First-principles data

## MgPd2Cu (Fm-3m)
GGA-PBEsol results
elastic constant C44: 90.31 GPa
Drude plasma energy (mean over directions): 5.574 eV
resistivity times mean free path, ρλ (mean over directions): 15.09 10⁻¹⁶ Ω m²
Poisson's ratio (Hill average): 0.329
longitudinal speed of sound in a polycrystal: 4.905 km/s
transverse speed of sound in a polycrystal: 2.474 km/s

## InGa4AsBi4 (R3m)
PET-OMat-S (machine-learned potential) results
elastic constant C44: 15.84 GPa
Poisson's ratio (Hill average): 0.288
longitudinal speed of sound in a polycrystal: 2.982 km/s
transverse speed of sound in a polycrystal: 1.627 km/s
elastic Debye temperature: 168.3 K

## Mg2HgN2 (I4/mmm)
PET-OMat-S (machine-learned potential) results
elastic constant C44: 35.41 GPa
Poisson's ratio (Hill average): 0.271
longitudinal speed of sound in a polycrystal: 5.068 km/s
transverse speed of sound in a polycrystal: 2.840 km/s
elastic Debye temperature: 397.3 K

## CaLaCoGa (F-43m)
HSEsol results
remark: not the ground state
elastic constant C44: 39.08 GPa
largest spin moment on one atom: 1.985 μB
Poisson's ratio (Hill average): 0.247
longitudinal speed of sound in a polycrystal: 4.110 km/s
transverse speed of sound in a polycrystal: 2.382 km/s
elastic Debye temperature: 271.6 K

## ordered Ba0.5Ca0.5As (P-6m2)
vdW-DF3-opt1 results
elastic constant C44: 29.19 GPa
Poisson's ratio (Hill average): 0.268
longitudinal speed of sound in a polycrystal: 4.140 km/s
transverse speed of sound in a polycrystal: 2.331 km/s
elastic Debye temperature: 246.7 K

## Pb6SnS7 (R-3m)
PET-MAD-S 1.6 (machine-learned potential) results
elastic constant C44: 42.11 GPa
Poisson's ratio (Hill average): 0.289
longitudinal speed of sound in a polycrystal: 3.610 km/s
transverse speed of sound in a polycrystal: 1.967 km/s
elastic Debye temperature: 219.0 K

## Na4BaBi2 (R-3m)
SG4 results
elastic constant C44: 11.11 GPa
Poisson's ratio (Hill average): 0.237
longitudinal speed of sound in a polycrystal: 2.873 km/s
transverse speed of sound in a polycrystal: 1.686 km/s
elastic Debye temperature: 174.5 K

## LiPtH (P4/mmm)
PET-OMat-S (machine-learned potential) results
elastic constant C44: 29.22 GPa
Poisson's ratio (Hill average): 0.296
longitudinal speed of sound in a polycrystal: 3.935 km/s
transverse speed of sound in a polycrystal: 2.118 km/s
elastic Debye temperature: 323.2 K

## ScTa2Ga4 (I4/mmm)
MACE-MPA-0 (machine-learned potential) results
elastic constant C44: 49.30 GPa
Poisson's ratio (Hill average): 0.291
longitudinal speed of sound in a polycrystal: 4.643 km/s
transverse speed of sound in a polycrystal: 2.522 km/s
elastic Debye temperature: 324.5 K

## BaMg2Zn2 (I4/mmm)
PET-MAD-S 1.6 (machine-learned potential) results
elastic constant C44: 21.73 GPa
Poisson's ratio (Hill average): 0.332

## ordered Sc0.4Ga0.2Al0.4N (I-4m2)
PET-OMAD-S+D3(BJ) (machine-learned potential) results
elastic constant C44: 61.09 GPa
Poisson's ratio (Hill average): 0.346
longitudinal speed of sound in a polycrystal: 8.003 km/s
transverse speed of sound in a polycrystal: 3.880 km/s
elastic Debye temperature: 569.4 K

## RhCu2Ga (P4/mmm)
PET-MAD-S 1.6 (machine-learned potential) results
elastic constant C44: 93.25 GPa
Poisson's ratio (Hill average): 0.304
longitudinal speed of sound in a polycrystal: 5.075 km/s
transverse speed of sound in a polycrystal: 2.692 km/s
elastic Debye temperature: 385.0 K